- Ti₈Al₇Ge (space group No. 74), far configuration: AM05 DOS within ~0.4 eV of E_F 0.850 states/eV per atom
- Sc₄Os₇Ge₆ (space group No. 229), Mg replacing Sc, 1 out of 8: GGA-PBEsol DOS within ~0.4 eV of E_F 0.745 states/eV per atom
- LaY₅Bi₆ (space group No. 12), (010)-oriented surface, d_slab = 20.0 Å: r²SCAN average nearest-neighbor distance 3.138 Å, film thickness measured between the outermost atomic centers 18.49 Å, minimum distance between any two atoms 3.040 Å
- Au₃AgCu₂ (space group No. 123), (110)-oriented surface, d_slab = 8.0 Å: HSE (remark: doubtful: it includes the strain energy of another functional's geometry) surface energy σ 1.06 J m⁻²